HSE06 on r2SCAN geometries run on amorphous-phase InGaZnO4, O atom (bonded to 3 Ga; 2.64 Å from the defect) at an O vacancy (charge +2; the missing O was bonded to 1 In, 2 Ga and 1 Zn; nearest metals Ga at 2.3 Å, In at 2.4 Å, Ga at 2.5 Å, Ga at 2.8 Å and Zn at 2.9 Å) (remark: such values missed their lab check; a learned potential made the glass) finished: ¹⁷O C_Q = 6.03 MHz